Calculated properties

When orthorhombic FeMnNi2 in Pmma (2/2 superlattice) is calculated with GGA-PBEsol (remark: not the ground state), the mean distance from Mn to its 12 nearest neighbours is 2.459 Å.
When orthorhombic Ni3PtFeMn in Pmmm (2/2 superlattice) is calculated with GGA-PBEsol, the mean distance from Mn to its 12 nearest neighbours is 2.546 Å.